{"compound": "F/Al(100) at a coverage of 12.6 atoms/nm²", "system": "recoil ejection of Al from the surface, kick along the outward normal to the Al atom, which has 6 Al-F and 2 Al-Al bonds to the surface and lies 1.16 Å below the highest atom, 1.27 nm² cell at 0 K, one trajectory after a recoil of 13.11 eV", "method": "r2SCAN molecular dynamics", "greatest force pulling the Al back [eV/Å]": 10.45, "rise of the Al at the greatest force [Å]": 0.71, "angle of its flight from the normal (as the Al comes clear) [degrees]": 0, "kinetic energy of its lateral motion (as the Al comes clear) [eV]": 0.00, "kinetic energy of the slab (as the Al comes clear) [eV]": 2.13, "largest displacement in the slab (as the Al comes clear) [Å]": 1.20}
{"compound": "bare a-Al2O3", "system": "recoil ejection of Al from the surface, 19.55 eV primary knock-on atom Al, 1.23 Å deeper than the outermost atom, 4 Al–O bonds to the slab, directed along the normal toward vacuum, 1.11 nm² cell, 0 K, one simulation", "method": "r2SCAN molecular dynamics", "remark": "a learned potential made the glass", "greatest force pulling the Al back [eV/Å]": 6.91, "rise of the Al at the greatest force [Å]": 1.25, "angle of its flight from the normal (as the Al comes clear) [degrees]": 6, "kinetic energy of its lateral motion (as the Al comes clear) [eV]": 0.03, "kinetic energy of the slab (as the Al comes clear) [eV]": 1.34, "largest displacement in the slab (as the Al comes clear) [Å]": 1.17}